crystal & symmetry & case & method & result \\
\hline
YRu4B4 & I41/acd & (001) surface, ending in 2 B over 2 Ru & r2SCAN meta-GGA & outer atoms move out from slab middle (B) -0.10 Å \\
MgTm$_2$Ge$_2$ & P4/mbm, No. 127 & (110) face, top layer half a plane of Mg, then Tm & r2SCAN meta-GGA & outer atoms move out from slab middle (Mg) -0.06 Å \\
AlScTeO$_6$ & P-31c, No. 163 & (0001) face, top layer half a plane of Sc, then 3 O & r2SCAN meta-GGA & outer atoms move out from slab middle (Sc) -1.42 Å \\
Ru$_2$LaB$_2$ & Fddd, No. 70 & (001) face, top layer Ru, then LaB$_2$ & r2SCAN meta-GGA & outer atoms move out from slab middle (Ru) -0.26 Å \\
C$_7$H$_8$BNO$_2$ & P2$_1$2$_1$2$_1$, No. 19 & (010) face, top layer H (out of H$_2$N), then 2 H (out of H$_2$O), C (out of CH), C$_2$H (out of C$_3$H$_2$), O, CH (out of C$_3$H$_2$), H (out of CH), 2 C, B, H, O (out of H$_2$O), HN (out of H$_2$N) and C & r2SCAN+rVV10 & outer atoms move out from slab middle (H) 0.02 Å \\
Al$_2$Eu$_3$As$_4$ & C2/c, No. 15 & (10-1) face, top layer Al, then EuAs & r2SCAN+rVV10 & outer atoms move out from slab middle (Al) -0.73 Å \\
ZnPdY & Pnma, No. 62 & (001) face, top layer Y, then Pd & r2SCAN meta-GGA & outer atoms move out from slab middle (Y) -0.18 Å \\
Sn$_2$MgAgTe$_4$ & P2/m, No. 10 & (001) face, top layer half a plane of MgSn, then Te & r2SCAN+rVV10 & outer atoms move out from slab middle (Mg) -2.25 Å; outer atoms move out from slab middle (Sn) -0.01 Å \\
Mn$_2$Y$_2$Si$_2$C & C2/m, No. 12 & (20-1) face, top layer half a plane of C, then Y & r2SCAN meta-GGA & outer atoms move out from slab middle (C) -0.44 Å \\
Pt$_2$Ni$_5$ & C2/m, No. 12 & (31-1) face, top layer Pt2Ni5, then Pt2Ni5 & r2SCAN meta-GGA & outer atoms move out from slab middle (Pt) 0.01 Å; outer atoms move out from slab middle (Ni) -0.03 Å \\
LaPdSn2 & Cmcm & (131) surface, ending in Pd over Sn & r2SCAN meta-GGA & outer atoms move out from slab middle (Pd) -0.65 Å \\
rock salt lead monosulfide & - & (210) face, top layer PbS, then PbS & r2SCAN+rVV10 & outer atoms move out from slab middle (Pb) -0.20 Å; outer atoms move out from slab middle (S) -0.18 Å \\
InAuPr & P-62m, No. 189 & (10-10) face, top layer Pr, then Au & r2SCAN meta-GGA & outer atoms move out from slab middle (Pr) -0.21 Å \\
Co$_3$W & Pmmn, No. 59 & (010) face, top layer half a plane of Co, then WCo & r2SCAN meta-GGA & outer atoms move out from slab middle (Co) -0.06 Å \\
FeOSe & P2$_1$/c, No. 14 & (100) face, top layer Se, then Fe & r2SCAN meta-GGA & outer atoms move out from slab middle (Se) 0.11 Å \\
PdSrF$_4$ & I4/mcm, No. 140 & (112) face, top layer F, then 2 F & r2SCAN meta-GGA & outer atoms move out from slab middle (F) -0.10 Å \\
Ag$_3$F$_8$ & P2$_1$/c, No. 14 & (10-1) face, top layer half a plane of Ag, then AgF$_3$ & r2SCAN meta-GGA & outer atoms move out from slab middle (Ag) -1.05 Å \\
SnGeTe$_2$ & R-3m, No. 166 & (0001) face, top layer half a plane of Ge, then Te & r2SCAN+rVV10 & outer atoms move out from slab middle (Ge) -0.39 Å \\
SrLiN & P4$_2$/mmc, No. 131 & (100) face, top layer half a plane of Sr$_2$N, then Li$_2$N & r2SCAN meta-GGA & outer atoms move out from slab middle (Sr) -0.10 Å; outer atoms move out from slab middle (N) -0.27 Å \\
WLa$_3$O$_7$ & P2$_1$/m, No. 11 & (12-1) face, top layer half a plane of O, then O and O & r2SCAN+U & outer atoms move out from slab middle (O) -0.22 Å \\
VMg$_2$N$_3$ & C2/c, No. 15 & (20-1) face, top layer VMg2N3, then VMg2N3 & r2SCAN meta-GGA & outer atoms move out from slab middle (N) 0.02 Å; outer atoms move out from slab middle (Mg) 0.05 Å; outer atoms move out from slab middle (V) -0.23 Å \\
MnCaF$_6$ & Fm-3m, No. 225 & (111) face, top layer half a plane of Ca, then 3 F & r2SCAN+U & outer atoms move out from slab middle (Ca) -1.94 Å \\
La$_2$CaSe$_3$ & P-3m1, No. 164 & (10-12) face, top layer La2CaSe3, then La2CaSe3 & r2SCAN+rVV10 & outer atoms move out from slab middle (La) -0.15 Å; outer atoms move out from slab middle (Ca) -0.14 Å \\
Tl$_3$SbS$_4$ & P-1, No. 2 & (010) face, top layer Tl, then S & r2SCAN+rVV10 & outer atoms move out from slab middle (Tl) -0.24 Å \\
Cr$_5$KS$_8$ & C2/m, No. 12 & (91-1) face, top layer Cr5KS8, then Cr5KS8 & r2SCAN meta-GGA & outer atoms move out from slab middle (K) 1.20 Å \\
stannite CdAg$_2$GeSe$_4$ & I-42m, No. 121 & (001) face, top layer half a plane of Ag, then 2 Se & r2SCAN+rVV10 & outer atoms move out from slab middle (Ag) -1.29 Å \\
Sr3CaO4 & Cmmm & (201) surface, ending in Sr3CaO4 over Sr3CaO4 & r2SCAN meta-GGA & outer atoms move out from slab middle (Ca) -0.17 Å; outer atoms move out from slab middle (Sr) 0.01 Å \\
MgNbF6 & C2/m & (100) surface, ending in half a plane of F over 2 F and MgNb & r2SCAN meta-GGA & outer atoms move out from slab middle (F) 0.04 Å \\
barium molybdate(VI) & C2/m, No. 12 & (010) face, top layer 2 O (out of MoO$_2$), then Mo (out of MoO$_2$) and Ba & r2SCAN meta-GGA & outer atoms move out from slab middle (O) 0.12 Å \\
dirubidium peroxide & Immm, No. 71 & (001) face, top layer Rb, then 2 O & r2SCAN meta-GGA & outer atoms move out from slab middle (Rb) -0.26 Å \\
MoNaRb$_2$F$_6$ & Fm-3m, No. 225 & (110) face, top layer 2 F, then Rb$_2$NaMoF$_2$ & r2SCAN+U & outer atoms move out from slab middle (F) -0.16 Å \\
YAlC & Cmcm & (021) surface, ending in Y over AlC & r2SCAN+rVV10 & outer atoms move out from slab middle (Y) -0.07 Å \\